Calculated properties

* Nb-doped α-Ga2O3 (space group R-3c), 1.56% Nb on the Ga sublattice, 6.5×10²⁰ cm⁻³, periodic dopants in the neutral charge state, lattice vectors of the r2SCAN-relaxed undoped host, spin-orbit effects omitted: TASK on r2SCAN geometries (remark: not checked against measurements) total moment μ_tot per dopant 1.98 μB, local magnetization on Nb 1.57 μB, magnetic moment on the nearest neighbors of Nb -0.04 μB
* 3C polytype of SiC (F-43m) with manganese substituting for 3.12% of the carbon at a dopant density of 1.5×10²¹ cm⁻³, periodic charge-neutral dopants, lattice of the undoped crystal from r2SCAN, site point group m, no spin-orbit coupling: LAK on r2SCAN geometries (remark: not checked against measurements; another form is close in energy, and other methods may prefer it) total moment μ_tot per dopant 1 μB, local magnetization on Mn 1.28 μB, magnetic moment on the nearest neighbors of Mn -0.15 μB